First-principles data

With PBE, we obtain for delta-U2Ti an E_f of -0.08 eV atom⁻¹.